vdW-DF2 predicts that Si$_4$CGe$_3$ (11$\bar{2}$0) [P3m1, #156] (7.4 Å slab) (remark: doubtful: it includes the strain energy of another functional's geometry) has a specific surface energy of 0.37 J/m2. r²SCAN gives Ti3GaC [P4/mbm] an enthalpy of formation of -0.74 eV atom⁻¹. mBJ predicts that Zr3Mn3Ir3SiGe2 [Imm2] has a theoretical band gap of 1.01 eV. HSE06 predicts that a vanadium substitutional in hcp Ru [P6$_3$/mmc, #194] (1-in-36 replacement) has a substitutional energy of -0.79 eV. DD-RSH-CAM gives a neutral Pb vacancy in Pb2SnSe2Te [P-3m1] (24-atom cell) a theoretical maximum gap around the Fermi energy of 0.287 eV and a theoretical HOMO-LUMO gap of 0.287 eV. PBEsol+DMFT predicts that TmFe₂Si₂ (thulium iron silicide) [I4/mmm, #139] has a largest screened d-shell local moment in the paramagnetic phase of 0.442 μB, a maximum equal-time d-shell moment of 1.735 μB and an effective mass enhancement of 1.494. MACE-MPA-0 (machine-learned potential) gives Al substituting for Ge (next to 2 Ge and 2 Si) in Sn2Ge3Si7 [Cm] (1 in 9) a substitutional energy of 0.07 eV. vdW-DF2 gives BaVAs$_2$O$_8$ (100) [C2/m, #12] (8.2 Å slab) a conduction band minimum below the vacuum level of 6.53 eV. r²SCAN gives the (001) surface of Au8In2Ge [Immm] (5.9 Å film) a specific surface energy of 0.84 J/m2. r²SCAN gives the neutral Mg vacancy (VMg) in intermetallic Mg$_3$Y$_3$IrPt$_2$ [P31m, #157] (supercell size: 27 atoms) a mean outward displacement of first-shell atoms from the defect site of -0.006 angstrom and a largest atomic shift in the host crystal of 0.151 angstrom. OFR2 predicts that a Te dopant on a S site (TeS) in InSbS [C2/m, #12] (1-in-12 replacement) has a theoretical maximum gap around the Fermi energy of 1.054 eV and a theoretical HOMO-LUMO gap of 1.054 eV. PBEsol predicts that Fe$_2$Si$_8$As$_3$P$_5$ [P1, #1] has a theoretical band gap of 0.87 eV. vdW-DF-cx predicts that the (110) surface of La5As4S [I4/mmm] (12.1 Å film) (remark: doubtful: it includes the strain energy of another functional's geometry) has a specific surface energy of 0.80 J/m2. r²SCAN+SOC predicts that a (001) slab of gadolinium titanium oxide (GdTiO$_3$) [Pnma, #62] (8.0 Å slab) (remark: doubtful: the cells may be in different spin or electronic states, so their differences needn't come from the stated change) has a mean density of states in a window of roughly ±0.2 eV centred on E$_F$ of 0.253 states/eV per atom. HSE06 predicts that the neutral H interstitial (H$_\text{i}$) in magnesium cadmium zinc telluride (MgCdZn$_4$Te$_6$) [P1, #1] (supercell size: 36 atoms) has a theoretical maximum gap around the Fermi energy of 1.218 eV, a theoretical HOMO-LUMO gap of 0.763 eV, a total magnetization of the cell of 1 μB and a largest local spin magnetic moment μ$_{spin}$ of 0.140 μB. HSE06+D3(BJ) gives the neutral S vacancy (VS) (site 1 of 3) in TiPtS$_3$Se [Cm, #8] (supercell size: 36 atoms) a theoretical maximum gap around the Fermi energy of 0.844 eV and a theoretical HOMO-LUMO gap of 0.844 eV.